With r2SCAN+D3(BJ)-ATM, we obtain for a S atom occupying a Se lattice site in 1T-VSe₂ in P3̄m1, trigonal (1 out of 18) (remark: doubtful: the cells may differ in a second way, such as a distortion that only some of them made, so their differences needn't come from the stated change) a density of states within about 0.4 eV of the Fermi level of 0.466 states/eV per atom, a spin polarisation near the Fermi level of 70.65 %, a net spin moment of the cell of 9.796 μB and a largest spin moment on one atom of 1.329 μB.